With DFT-LDA, we obtain for the (110) surface plane of ordered Ta0.5Nb0.5C [#123] (film thickness 4.4 Å) an average nearest-neighbor distance of 2.109 Å, a slab thickness between the outermost nuclei of 2.228 Å and a shortest interatomic contact of 2.095 Å.